Calculated properties

In3 La3 Rh2 (No. 189) by DFT (r2SCAN) => electronic DOS in a window of about ±0.2 eV centered on the Fermi energy 0.680 states/eV per atom
Cd2Al2S2Se3 (P-3m1), on the lattice of Mg2Al2S2Se3 by r²SCAN+D3(BJ) (remark: without LO-TO splitting) => maximum zone-center phonon frequency (no LO-TO splitting) 592 cm⁻¹
Ba1 O2 Sc2 (No. 139) by hybrid DFT (HSE06) => electronic DOS in a window of about ±0.2 eV centered on the Fermi energy 0.242 states/eV per atom, G_Hill 25.28 GPa, Young's modulus E in the Hill approximation 63.07 GPa, c11 99.86 GPa, c12 15.68 GPa, c13 22.94 GPa
clinosafflorite (CoAs2), +0.5% uniaxial strain along [010] by DFT (r2SCAN) => distance from Co to its farthest first-shell neighbor 2.399 Å, average lateral strain -0.062 %